{"compound": "ZnBe3O4", "space_group": "No. 121", "system": "(102) surface plane", "method": "r²SCAN", "IP [eV]": 6.73}
{"compound": "Mg2Ta2Mo3N8", "space_group": "Cmcm", "method": "r²SCAN", "bulk modulus B0 [GPa]": 279}
{"compound": "Y2HfTa2Ge4", "space_group": "P41", "method": "r²SCAN", "V/N [Å^3/atom]": 19.2}
{"compound": "Na6HgTe3", "space_group": "I4/mmm", "method": "HSE", "calculated bandgap energy [eV]": 1.72}
{"compound": "NaSrHfTaO6", "space_group": "No. 4", "method": "HSE", "net magnetic moment μ [Bohr magnetons per atom]": 0.00}
{"compound": "SiB2O5", "space_group": "No. 19", "method": "r²SCAN", "bulk modulus B0 [GPa]": 158}
{"compound": "zirconium monoarsenide", "space_group": "No. 63", "method": "r²SCAN", "calculated density [g/cc]": 7.01, "energy above the convex hull of competing phases [meV per atom]": 281, "cohesive energy per atom [eV/atom]": 5.32, "total DOS at the Fermi energy [per eV per atom]": 0.72}
{"compound": "Ti4Pt2B9", "space_group": "No. 156", "method": "r²SCAN", "formation energy [eV/atom]": -0.88}
{"compound": "Zr7Te12", "space_group": "No. 156", "method": "r²SCAN", "net magnetic moment μ [Bohr magnetons per atom]": 0.00}
{"compound": "TiSi2O6", "space_group": "Pbca", "method": "HSE", "calculated smallest direct band-gap energy Eg,dir [eV]": 5.22}
{"compound": "Mo2PtN", "space_group": "P63/mmc", "method": "r²SCAN", "net magnetic moment μ [Bohr magnetons per atom]": 0.00}
{"compound": "HfPt5Al2", "space_group": "No. 139", "method": "r²SCAN", "shear elastic modulus [GPa]": 96, "elastic modulus [GPa]": 253}
{"compound": "K2SrTeI2", "space_group": "Ibam", "system": "(010) surface, against: InP", "method": "band alignment (HSE06, as a correction to r2SCAN+rVV10)", "remark": "from the mean of two faces 0.4 eV apart", "HSE06 conduction band offset relative to InP for the most stable surface [eV]": 2.87, "HSE06 valence band offset (hole barrier) from InP at the most stable surface [eV]": -0.74, "lower of the HSE06 electron and hole injection barriers from InP [eV]": -0.74}
{"compound": "RuAl2", "space_group": "No. 180", "lab value": "RuAl2 (Fddd): density 6.206 g/cm³ (X-ray)", "method": "r²SCAN", "calculated density [g/cc]": 6.23, "cohesive energy per atom [eV/atom]": 5.24}
{"compound": "GdBe2Ge2", "space_group": "I4/mmm", "system": "(105) surface", "method": "r²SCAN", "surface energy σ [J m⁻²]": 0.85}
{"compound": "GaSiAsSe", "space_group": "R3m", "system": "(11-20) surface", "method": "r²SCAN", "surface energy σ [J m⁻²]": 0.94}
{"compound": "NaLaGd6Zr2N10", "space_group": "P-6m2", "method": "r²SCAN", "calculated smallest direct band-gap energy Eg,dir [eV]": 0.51}
{"compound": "YMoN2", "space_group": "Pnma", "system": "(103) surface", "method": "r²SCAN", "surface energy σ [J m⁻²]": 1.79}
{"compound": "orthorhombic zinc tin nitride", "space_group": "No. 33", "system": "interstitial H atom", "method": "r²SCAN", "remark": "in a cell of 16 atoms, may include the filling of a band", "binding energy for single-H insertion [eV]": -1.13}
{"compound": "TaGaB", "space_group": "No. 63", "method": "r²SCAN", "calculated density [g/cc]": 11.57, "energy above the convex hull of competing phases [meV per atom]": 162, "cohesive energy per atom [eV/atom]": 6.09, "total DOS at the Fermi energy [per eV per atom]": 0.31}
{"compound": "VW2ReO12", "space_group": "No. 2", "method": "r²SCAN", "net magnetic moment μ [Bohr magnetons per atom]": 0.00}
{"compound": "NaLiCdSiTe4", "space_group": "No. 82", "method": "HSE06+D3", "calculated bandgap energy [eV]": 2.20}
{"compound": "SrY2Al8C8", "space_group": "No. 10", "system": "(001) surface plane", "method": "r²SCAN", "remark": "may be polar", "surface energy σ [J m⁻²]": 1.02}
{"compound": "Np4Zr5C5N4", "space_group": "No. 139", "method": "r²SCAN", "V/N [Å^3/atom]": 13.9}
{"compound": "BaZn3O4", "space_group": "No. 40", "method": "r2SCAN+rVV10", "calculated density [g/cc]": 5.78, "cohesive energy per atom [eV/atom]": 4.25}
{"compound": "KCuCr2O4", "space_group": "P-3m1", "method": "r2SCAN+U", "bulk modulus B0 [GPa]": 146}
{"compound": "Bi2Si2O7", "space_group": "C2/m", "system": "interstitial H", "method": "derived from the study of a defect (r2SCAN, against HSE06's band edges), and from the study of self-trapping (r2SCAN, with the carrier's self-interaction removed)", "ΔE for replacing h⁺ with H⁺ [eV]": -1.28}
{"compound": "Ba6Ag5", "space_group": "No. 71", "method": "r²SCAN", "calculated density [g/cc]": 5.56, "energy above the convex hull of competing phases [meV per atom]": 38, "cohesive energy per atom [eV/atom]": 2.62, "total DOS at the Fermi energy [per eV per atom]": 0.94}
{"compound": "ZnTa3S6", "space_group": "No. 11", "system": "(001) surface plane", "method": "GGA-PBEsol", "surface energy σ [J m⁻²]": 0.40}
{"compound": "Re2N", "space_group": "No. 194", "method": "r²SCAN", "V/N [Å^3/atom]": 11.4}
{"compound": "InZr3S6", "space_group": "No. 162", "system": "(0001) surface plane", "method": "r²SCAN", "vacuum work function [eV]": 4.20}
{"compound": "KAlSiTeSe3", "space_group": "No. 1", "method": "r2SCAN+rVV10", "bulk modulus B0 [GPa]": 18}